Calculated properties

According to MVS, Ge2O3 in No. 148 has an average electron effective mass of 1.15 m_e.